Simulation summary

* CoZrBr$_6$ in C2/c, #15: r2SCAN+U+rVV10 rms displacement of Br along the a axis at 298 K 0.146 Å, Br rms displacement from equilibrium along b, ⟨u_b²⟩^(1/2), at 298 K 0.144 Å, r.m.s. amplitude of thermal vibration of Br along the c-axis at T = 298 K 0.151 Å
* Ga$_8$O$_5$(BO$_4$)(BO$_3$)$_3$ in Cm, #8: r2SCAN (remark: signs depend on the cell's orientation) piezoelectric charge constant (d$_{11}$) 0.4 pC/N, piezoelectric charge constant (d$_{12}$) -0.7 pC/N, piezoelectric charge constant (d$_{13}$) 1.4 pC/N, piezoelectric charge constant (d$_{15}$) -1.8 pC/N, piezoelectric charge constant (d$_{24}$) 1.0 pC/N, piezoelectric charge constant (d$_{26}$) -0.1 pC/N
* LiLa$_2$HO$_3$ in Immm, #71, electron carriers: HSE06+SOC thermopower S with 1e+18 carriers/cm³ at room temperature -500 μV K⁻¹, thermopower S with 1e+19 carriers/cm³ at room temperature -304 μV K⁻¹, thermopower S with 1e+20 carriers/cm³ at room temperature -131 μV K⁻¹, thermopower S with 1e+21 carriers/cm³ at room temperature -24 μV K⁻¹
* CoTaTe$_2$ in P3m1, #156, for T = 600 K: r2SCAN+rVV10 third-order anharmonic force in classically sampled thermal configurations as a percent of the harmonic force 22, 4ph percentage of the scattering rate of heat-carrying modes 6, wave-like tunneling share of κ$_L$ in percent 1